At the rVV10 level, nickel at the gallium position in beta-GaSe [P63/mmc] (1/16 substitution) shows a substitution energy E_sub of 1.56 eV.